DFT results

transition-state theory on r2SCAN+rVV10 run on bare TiN(100), TiI4 adsorbed on a full inhibitor layer of butanethiol (bound by BuSH → C4H9S* + ½ H2; 5.6 per nm²), less one molecule per cell,, 1.78 nm² cell, gas at 10 Pa (remark: not checked against measurements; the reference layer relaxed to a lower form; with estimated vibrations) finished: common logarithm of the fraction of sites occupied by the intact molecule at equilibrium at 400 °C, disregarding reactions = -10.0
transition-state theory on r2SCAN+rVV10 run on Ru(dmbd)(CO)2* on a-HfO2 (6.7 OH per nm²), formed via Ru(dmbd)(CO)3 → Ru(dmbd)(CO)2* + CO, reaction Ru(dmbd)(CO)2* + H2 → Ru(dmbd)(CO)2(H2) (which leaves the surface), 1.19 nm² cell, gas at 10 Pa (remark: not checked against measurements; one patch of a glass that a learned potential made; the precursor's own reaction is doubtful) finished: Arrhenius Ea of the reaction from the adsorbed state at 250 °C = 0.76 eV, log10 of the attempt frequency for reaction from the adsorbed state in s⁻¹ at 250 °C = 12.8, log10 of the first-order rate constant for reaction of the adsorbed species, in s⁻¹, at 250 °C = 5.5, log10(k_−1/s⁻¹) for the reverse step at 250 °C = 8.4, Arrhenius activation energy for product desorption into the gas phase at 250 °C = 0.75 eV, log10(ν_des / s⁻¹) of the gaseous product at 250 °C = 17.8
rev-vdW-DF2//r2SCAN+rVV10 run on W(110), with half a layer of O in threefold hollows (2×1), reaction MoO2Cl2 → MoO2Cl* + Cl*, 1.13 nm² cell (remark: r2SCAN+rVV10 missed its lab check on barriers; a lower path may exist; a structure isn't fully relaxed; other bonds change too) finished: saddle-point energy relative to the isolated reactants = -1.75 eV
transition-state theory on rev-vdW-DF2//r2SCAN+rVV10 run on dried amorphous SiO2, with strained, exposed Si and 1.4 free OH per nm², reaction [C6H5N]H* + Hf(NMe2)4 → [C6H5N]Hf(NMe2)3* + HNMe2 (Hf(NMe2)4 = tetrakis(dimethylamido)hafnium) at a full inhibitor layer of aniline (bound by aniline → C6H6N* + H*; 1.4 per nm²), 1.45 nm² cell, gas at 10 Pa (remark: not checked against measurements; a higher saddle may lie on the way; an unconfirmed saddle; one patch of a glass that a learned potential made; the slab has a lower form; with estimated vibrations) finished: log10 of the first-order rate constant for reaction of the adsorbed species, in s⁻¹, at 250 °C = -1.1
r2SCAN+rVV10 run on clean Ru(0001) surface, H2 adsorbed on a full inhibitor layer of isopropanol (bound by iPrOH → C3H7O* + ½ H2; 3.8 per nm²), 1.57 nm² cell (remark: the adsorbed molecule has a nearly broken bond) finished: minimum H(molecule)–Ru(surface) distance = 1.67 Å, max. intramolecular H-H elongation (adsorbed vs. gas phase) = 33 %, q_Bader of the adsorbed molecule = -0.11 e
transition-state theory on optB88-vdW//r2SCAN+rVV10 run on clean Cu(111) surface, reaction Mn(iPr-amd)2 → C16H33MnN4* + H* (by C-H scission; Mn(iPr-amd)2 = bis(N,N'-diisopropylacetamidinato)manganese), 1.48 nm² cell, gas at 10 Pa (remark: r2SCAN+rVV10 missed its lab check on sticking probabilities; crowded by its periodic images; with estimated vibrations) finished: log10(k_−1/s⁻¹) for the reverse step at 250 °C = 7.2, log10 of the reactive uptake coefficient at 250 °C = 0.0